Calculated properties

Ru2Al3 [I4/mmm], Co substituting for Al (next to 6 Al and 8 Ru), 1 in 15 / SevenNet-0 (machine-learned potential) / substitution energy 2.29 eV
tetragonal Sc4Ru3Si [P4/mmm, #123] / PBEsol+DMFT / largest lasting moment of a d shell in the paramagnet 0.078 μB / largest instantaneous moment of a d shell 1.441 μB / mass enhancement of the quasiparticles 1.055
WCr [P4/nmm], (001) surface, 12.0 Å film / r²SCAN+rVV10 / computed band gap 0.00 eV
orthorhombic Fr4RbBr5 [Immm, #71], (100)-oriented surface, t_film = 10.2 Å / DFT-PBEsol / ionization energy 5.34 eV
monoclinic Y2Pt6Si [C2/m, #12], (100)-oriented surface, t_film = 9.3 Å / vdW-DF3-opt1 / density of states within about 0.2 eV of the Fermi level 0.504 states/eV per atom
orthorhombic NiAl3 (nickel trialuminide) [Pnma, #62], Hg_Al (3-fold site), 1 of 24 replaced / DFT (r2SCAN) / lattice constant a 6.640 Å / lattice constant b 7.335 Å / lattice constant c 4.769 Å / mean distance from the doped site to its 3 nearest neighbours 2.585 Å / change in volume per atom 1.389 %
tetragonal ordered Mg0.5Cd0.5Se [P-4m2, #115], As_Se, 1 of 16 replaced / hybrid DFT (HSE06) / computed widest gap near the Fermi level 1.016 eV / computed gap between filled and empty levels 0.944 eV / net spin moment of the cell 1 μB / largest spin moment on one atom 0.385 μB
tetragonal MnAl4 [I4/m, #87], (110)-oriented surface, t_film = 4.4 Å / DFT (LDA) (remark: doubtful: it includes the strain energy of another functional's geometry) / surface energy 1.59 J/m2
rhombohedral Ba2AgO6I [R-3, #148], Te_I, 1 of 4 replaced / DSH (remark: doubtful) / net spin moment of the cell 0.250 μB / largest spin moment on one atom 0.042 μB
orthorhombic Sr2La2O5 [Cmce, #64] / vdW-DF-C09 (remark: doubtful: it includes the strain energy of another functional's geometry) / formation energy -3.39 eV/atom
monoclinic IrCo2Cu2Al5 [C2/m, #12], Si_Al (next to 3 Al, 3 Co, 3 Cu and 2 Ir), 1 of 15 replaced / DFT (r2SCAN) / substitution energy -0.03 eV
hexagonal Mg9Si5 [P63/m, #176] / PBEsol+SOC (remark: doubtful: it includes the strain energy of another functional's geometry) / formation energy -0.13 eV/atom